Computed values

According to DFT (PBE), Fe2PtPd [Pmmm] has a calculated VBM–CBM gap of 0.00 eV. At the PET-MAD-S 1.6 (machine-learned potential) level, ordered In0.5Ga0.25Al0.25P [Pmm2] shows a cell volume per atom of 22.9 Å^3/atom. At the DFT (LDA) level, Mn2Fe2Pt2CoNi [Pc] ((2,2) superlattice) (remark: doubtful: it includes the strain energy of another functional's geometry) shows an E_f of 0.18 eV atom⁻¹. At the optB86b-vdW level, SnPbSi4Ge6 [Pmm2] ((1,1) superlattice) shows a density of electronic states g(E) within roughly 0.4 eV on either side of the Fermi level of 0.068 states/eV per atom. At the DFT (LDA) level, a sheet of Ti2Te2P (bilayer, 0° twist, Te atop Te) shows a density of electronic states g(E) within roughly 0.2 eV on either side of the Fermi level of 0.476 states/eV per atom. According to DFT (PBE), LaYH2O4 [P-1] ((2,2) superlattice) has an electron effective mass m* of 0.51 mₑ. At the HSE06+D3(BJ) level, a sheet of Bi2S3 (bismuth sulfide) shows a CBM depth below vacuum of 5.11 eV. According to PBE+D3, a sheet of CdBr2 (cadmium bromide) (bilayer, parallel stacking, Br above subsurface Br) has a CBM depth below vacuum of 4.16 eV. According to r2SCAN+rVV10, a sheet of Cr2Se2Te (bilayer, one layer rotated by 180°, Te directly above Cr) (remark: doubtful) has a work function φ of 5.59 eV. At the PET-MAD-S 1.6+D3(BJ) (machine-learned potential) level, ordered Al0.5Ga0.5As0.5P0.5 [Pmm2] ((4,4) superlattice) shows a cell volume per atom of 21.3 Å^3/atom. According to RPBE+D3, a sheet of ordered In0.5Ga0.5S0.5Se0.5 (remark: doubtful) has an ionization potential (IP) of 6.39 eV. According to PBE+D3(BJ), a sheet of PtSSe (bilayer, 180° twist, Se on top of Se) has a unit-cell parameter a of 3.628 Å, an average nearest-neighbor distance ⟨d_NN⟩ of 2.443 Å, a separation of the outermost nuclei along the surface normal of 7.759 Å and an interlayer separation d (center to center) of 5.197 Å. At the DFT (PBE) level, ZrTaMo [Cmme] ((2,2) superlattice) shows a density of electronic states g(E) within roughly 0.4 eV on either side of the Fermi level of 1.121 states/eV per atom. At the MACE-MPA-0 (machine-learned potential) level, In2O3 [P-3m1] shows an E_f of -1.58 eV atom⁻¹. Experimentally, In2O3 (Ia-3) has a formation enthalpy of -221.3 kcal/mol (298 K). According to PBE+D3(BJ), ordered Sn0.5Ge0.5S1.5Se0.5 [P3m1] ((2,2) superlattice) has a cell volume per atom of 21.7 Å^3/atom. According to DFT (PBEsol), ordered BaZr0.5Ti0.5O3 [P4/mmm] ((1,1) superlattice) (remark: doubtful) has a hole effective mass (harmonic mean over directions) of 1.270 mₑ. According to DFT (LDA), NbMoS4 [P-6m2] has a cell volume per atom of 17.5 Å^3/atom. According to DFT (PBE), ordered YAlSi0.5Ge0.5 [C2/m] ((2,2) superlattice) has a mass per unit volume of 4.582 g/cm3, an average nearest-neighbor distance ⟨d_NN⟩ of 2.768 Å, a unit-cell parameter a of 10.39 Å, a b-axis lattice constant of 4.035 Å, a lattice parameter c of 11.50 Å and an angle β between the conventional lattice vectors a and c of 90.01 deg. According to PET-MAD-S 1.6 (machine-learned potential), SnSi2Ge3 [Imm2] has a cell volume per atom of 23.6 Å^3/atom. At the DFT (r2SCAN) level, TaMoW6 [R-3m] ((2,2) superlattice) shows a cell volume per atom of 16.1 Å^3/atom. At the DFT (PBE) level, CoRh [P4/mmm] (3 + 3 superlattice) shows a cell volume per atom of 12.6 Å^3/atom. According to rigid-ion Morse (force field), TiSnO4 [P-421m] ((4,4) superlattice) has a cell volume per atom of 11.2 Å^3/atom. According to PBE+D3(BJ), MoSeS (molybdenum sulfide selenide) [Pc] ((2,2) superlattice) has a mean nearest-neighbour (NN) distance of sulfur for a coordination number of 3 of 2.400 Å and a mean nearest-neighbour (NN) distance of selenium for a coordination number of 3 of 2.527 Å. According to PBE+D3(BJ), a sheet of WS2 (two layers, parallel, S over S) has a unit-cell parameter a of 3.156 Å, an average nearest-neighbor distance ⟨d_NN⟩ of 2.409 Å, a separation of the outermost nuclei along the surface normal of 9.836 Å and an interlayer separation d (center to center) of 6.683 Å.